First-principles data

At the r2SCAN meta-GGA level, monoclinic CmPS3 (P21/m) shows a density of 6.00 g/cm³, an energy above competing phases of 75 meV/atom and a cohesive energy of 4.44 eV/atom.

At the r2SCAN meta-GGA level, monoclinic Fe2GeAs3 (P21) (remark: not an altermagnet, but too close in energy to one to be ranked) shows a spin polarisation of a current along its best direction of 0.00 %, a largest altermagnetic splitting of 0.00 eV and a mean altermagnetic splitting of 0.000 eV.

At the HSE06 hybrid DFT level, rhombohedral LiIn2RuO6 (R3) shows a calculated band gap of 2.51 eV.

At the r2SCAN meta-GGA level, a (010)-oriented orthorhombic LaOsO4 surface (Cmc21) shows an ionization potential of 5.05 eV.

According to HSE06 hybrid DFT, hexagonal TiCr4B10 (P-6m2) has a calculated band gap of 0.00 eV.

According to r2SCAN meta-GGA, HfNb4C5 (I4/m) has a formation energy of -0.73 eV per atom.

According to r2SCAN meta-GGA, rhombohedral Co6Ir (R-3) has a net magnetic moment of 1.75 μB per atom.

At the r2SCAN+rVV10 level, the (0001) surface of Sb2Po2Te (R-3m) shows a surface energy of 0.21 J/m².